Ru1 Ta3 (Pm$\bar{3}$n, #223)
functional: DFT (r2SCAN)
formation energy: -0.30 eV/atom